At the r2SCAN+rVV10 level, the reaction MoO2Cl2 → MoO2Cl* + Cl* at a full inhibitor layer of hexafluoroacetylacetone (enol) (bound by Hhfac → C5HO2F6* + ½ H2; 2.8 per nm²), less one molecule per cell, on clean (100) surface of TiN (in-plane cell area 1.78 nm²) shows a Bader charge of the reacting Ti atom at the transition state of 1.79 e and a Bader charge of the reacting Mo atom at the transition state of 1.75 e.
According to optB88-vdW//r2SCAN+rVV10, the reaction O-H* + HfCp(OMe)3 → O-Hf(C5H5)(OMe)2* + MeOH (HfCp(OMe)3 = (cyclopentadienyl)trimethoxohafnium) at a full inhibitor layer of acetic acid (bound by AcOH + OH* → C2H3O2* + H2O; 6.7 per nm²), less one molecule per cell, on amorphous HfO2 with 6.7 OH per nm² (1.19 nm² cell) (remark: not checked against measurements; a spectator ligand has slipped on or left its metal; one patch of a glass that a learned potential made; other bonds change too) has a reaction energy with the products still adsorbed, referenced to the separated reactants of -0.62 eV.
According to transition-state theory on r2SCAN+rVV10, the reaction [C4H9O3Si]H* + RuO4 → [C4H9O3Si]RuO3(OH)* at a full inhibitor layer of butyltrihydroxysilane (bound by Si(nBu)(OH)3 → SiC4H11O3* + ½ H2; 5.1 per nm²), less one molecule per cell, on bare Ru(0001) (1.57 nm² cell, gas at 10 Pa) (remark: not checked against measurements; from a constrained structure, not a true saddle; other bonds change too; the adsorbed precursor is ionized, so this holds only at about one per cell; the reference layer relaxed to a lower form; the top may be a constrained point on the way into the layer; with estimated vibrations) has a log₁₀ of the net reaction rate per surface site (s⁻¹) at 150 °C, side reactions ignored of 4.3, a log₁₀ of the net reaction rate per surface site (s⁻¹) at 250 °C, side reactions ignored of 4.3 and a log₁₀ of the net reaction rate per surface site (s⁻¹) at 350 °C, side reactions ignored of 4.2.
According to transition-state theory on rev-vdW-DF2//r2SCAN+rVV10, tris(cyclopentadienyl)lanthanum adsorbed on a full inhibitor layer of (dimethylamino)trimethylsilane (bound by SiMe3(NMe2) + H* → SiC3H9* + C2H7N; 2.8 per nm²) on non-crystalline SiO2 with 4.1 surface OH groups per square nanometer (in-plane cell area 1.45 nm²) (remark: not checked against measurements; one patch of a glass that a learned potential made; the slab has a lower form; with estimated vibrations) has an Arrhenius activation energy of molecular desorption at 250 °C of 0.63 eV, a decadic logarithm of the molecular desorption rate constant in s⁻¹ at 150 °C of 10.0, a decadic logarithm of the molecular desorption rate constant in s⁻¹ at 250 °C of 11.5 and a decadic logarithm of the molecular desorption rate constant in s⁻¹ at 350 °C of 12.4.